ordered Hg₀.₆Zn₀.₄Te [No. 8] was studied in PET-OMat-S (machine-learned potential), where its bulk modulus K equals 36 GPa.

Within PET-MAD-S 1.6 (machine-learned potential), ordered AlP₀.₁₂₅As₀.₅Sb₀.₃₇₅ [No. 160] is found to have a min. optical phonon freq. at Γ (imag. as negative) of 32.25 cm-1.

Within EAM (force field), intermetallic CoPt₄Ni₈ [No. 12] is found to have a volume per atom of 12 Å³ per atom.

MgPb₅Se₃Te₃ [No. 156] was studied in HSE, where its theoretical band gap equals 0.8 eV.

potassium thallium bromide (K₂TlBr₃) [No. 71] was studied in HSE, where its theoretical direct band gap equals 4.497 eV.

Within PET-MAD-S 1.6 (machine-learned potential), FN₅Y₆ [No. 12] is found to have a shear modulus (VRH average) of 108.4 GPa, a Hill-averaged Young's modulus of 257.5 GPa, a Poisson's ratio from the Hill-averaged bulk and shear moduli of 0.188, a v_L (polycrystal) of 6.959 km s⁻¹, a v_t (polycrystal) of 4.314 km s⁻¹ and a Debye temperature derived from elastic moduli of 576.9 K.

Within LDA, V3FeAl2C2 [P3m1] is found to have a magnetic moment of 0.2 μB/atom.

Within HISS, Zn8AlGa [C2/m] (-1.5% biaxial strain in the (001) plane, other dimensions held) is found to have a theoretical band gap of 0.0 eV.